Simulation summary

3C-silicon carbide, Mo on the Si site / r²SCAN (remark: the spin is unsure) / unpaired electrons (charge +2): 0.0 / unpaired electrons (charge +1): 1 / unpaired electrons (charge 0): 2 / local moment on the Mo atom (charge +1, in its PAW sphere): 0.82 μB / local moment on the Mo atom (charge 0, in its PAW sphere): 1.60 μB